Simulation summary

Within PBEsol, intermetallic Hf2RuRh (Fm-3m) is found to have an average volume per atom of 16.7 Å³/atom.
an intermetallic Sc5AuAl4(110) slab (P4/mmm) (9.5 Å film) was studied in r2SCAN+SOC, where its DOS near EF (about ±0.2 eV) equals 0.687 states/eV per atom.